Computed values

crystal  space group  system  theory  remark  result
magnesium oxide (MgO)  -  Au incorporated on the Mg sublattice, net spin moment: 2 μB for charge +1, 1 μB for charge 0  HSE06  the spin is unsure  transition level above valence band (+1/0) 2.41 eV; transition level below conduction band (+1/0) 4.13 eV
o-HfO2  Pca21  complex of Sc incorporated on the Hf sublattice and Ti incorporated on the Hf sublattice, charge 0, spin 1/2, about C1 symmetry, nucleus: Hf with 7 O at 2.03 to 2.26 Å, 4.65 Å from the atom with the most spin  r²SCAN on HSE06 geometries  hardly checked against measurements for such a metal; a lower, rearranged state exists; the electron may be partly the host's own; the isotropic part lacks core polarization  isotropic ¹⁷⁷Hf hyperfine coupling a 2.87 MHz; axial ¹⁷⁷Hf hyperfine coupling b (A∥ = a + 2b) 1.03 MHz
aluminum arsenide (AlAs)  -  complex of C incorporated on the As sublattice and O incorporated on the As sublattice, charge 0, Cs symmetry, atom: the defect's C, with 4 Al as neighbours  r²SCAN  further local modes may be missing  on-site force constant (stiffest axis, with all other atoms held) 17.6 eV/Å²; on-site force constant (middle axis, with all other atoms held) 13.8 eV/Å²; on-site force constant (softest axis, with all other atoms held) 12.3 eV/Å²
amorphous Y2Si2O7  -  one Kr atom, at one cell's bottleneck, in a ring of 2 Y, 3 Si and 5 O atoms, centred 1.69 Å from the nearest atom of the undisturbed glass, closest contact Kr to O 2.53 Å  rev-vdW-DF2 on r²SCAN+rVV10 geometries  not checked against measurements; a learned potential made the glass; bonds of the glass change  barrier to permeation (highest point of the easiest path through the glass, relative to the free gas) 3.89 eV; barrier to diffusion (highest point of the easiest path through the glass, relative to the lowest site) 3.01 eV
a Si dangling bond (backed by two Si and one O) near the interface of HfSiO4 on Si(001)  -  0.6 Å into the Si from interface 2, the lower (001) face of Si against HfSiO4, total charge 0, reaction: Si-H + HF → Si-F + H2  r²SCAN + harmonic transition-state theory  one path at one site in one model; an end point may not be fully relaxed; more than one step, with one saddle converged; HSE06 and r2SCAN have different tops; only H's modes are counted; no tunnelling; not checked against measurements  kinetic isotope effect on the forward rate, hydrogen over deuterium (at 125 °C) 2.6; kinetic isotope effect on the forward rate, hydrogen over deuterium (at 400 °C) 2.0; kinetic isotope effect on the reverse rate, hydrogen over deuterium (at 125 °C) 1.5; kinetic isotope effect on the reverse rate, hydrogen over deuterium (at 400 °C) 1.7
α-cristobalite SiO2(101) surface with 4.9 single silanol groups/nm²  -  reaction O-SiH(OH)2* + H2O → O-Si(OH)3* + H2 (co-reactant's ligand exchange; following O-H* + SiH(NMe2)3 → O-SiH(NMe2)2* + HNMe2 and then O-SiH(NMe2)2* + H2O → O-SiH(NMe2)(OH)* + HNMe2 and then O-SiH(NMe2)(OH)* + H2O → O-SiH(OH)2* + HNMe2; the grafted Si is bonded to one O of the surface), lateral cell size 1.63 nm²  transition-state theory on HSE06-D3(BJ)//r²SCAN+rVV10  r2SCAN+rVV10 missed its lab check on barriers; a higher saddle may lie on the way  log10 of the rate of crossing the barrier in s⁻¹ (from the gas at 1 Torr, per free site, 100 °C) -12.2; log10 of the rate of crossing the barrier in s⁻¹ (from the gas at 1 Torr, per free site, 200 °C) -9.2; log10 of the rate of crossing the barrier in s⁻¹ (from the gas at 1 Torr, per free site, 300 °C) -7.2; log10 of the rate of crossing the barrier in s⁻¹ (from the gas at 1 Torr, per free site, 400 °C) -5.8; log10 of the rate constant of crossing the barrier in s⁻¹ (from the adsorbed state, 100 °C) -10.4; log10 of the rate constant of crossing the barrier in s⁻¹ (from the adsorbed state, 200 °C) -5.6
sublimation 1/4 Zn4(C4H10NO)4(Me)4(s) → ZnC5H13NO(g) (C4H10NO has SMILES CCN([O-])CC)  -  molecular crystal in the P21/c structure, primitive cell of 4 formula units  rev-vdW-DF2  this method missed its lab check on differences between like compounds; this functional's sublimation energies depend on the pseudopotentials  static sublimation energy (no vibrations) 134.8 kJ/mol; sublimation enthalpy at 298 K (estimated as the static energy minus 2RT) 129.8 kJ/mol
bixbyite In2O3  Ia-3  complex of Al incorporated on the In sublattice and Mg incorporated on the In sublattice, charge 0, spin 1/2, on the In site with 6 O at a mean 2.18 Å and the In site with 6 O at a mean 2.19 Å, about C1 symmetry, nucleus: O with 1 Al at 1.97 Å and 2 In at 2.26 to 2.35 Å, with the most spin  HSE06  a lower, rearranged state exists  net p spin on the atom (in its PAW sphere) 0.633 electrons